[PBEsol] wurtzite BeO (P63mc), B on Be's site, charge -1, B relaxed off the site: B–O distance for the 2 nearest O atoms among the neighbors of B and of its initial site = 1.53 Å, B–O bond-stretching force constant k (2 closest O among the neighbours of B and of its original site) = 10.4 eV/Å², d(B–O) for the 3rd closest O neighboring B or its starting site = 1.56 Å, B–O stretching force constant for the 3rd nearest O among the neighbors of B and of its initial site = 6.5 eV/Å², B–Be distance for the 2 nearest Be atoms among the neighbors of B and of its initial site = 1.87 Å, B–Be bond-stretching force constant k (2 closest Be among the neighbours of B and of its original site) = 8.7 eV/Å²
[PBEsol] α-gallium oxide (R-3c), boron substitutional on gallium, uncharged defect, boron relaxed away from the ideal site: B–O distance for the 3 nearest O atoms among the neighbors of B and of its initial site = 1.42 Å, B–O bond-stretching force constant k (3 closest O among the neighbours of B and of its original site) = 16.8 eV/Å², d(B–O) for the 4th–6th nearest O atoms among those neighbouring B or its original site = 2.85 Å, longitudinal spring constant between boron and its 4th through 6th nearest oxygen atoms among the neighbors of its relaxed and initial positions = -0.9 eV/Å²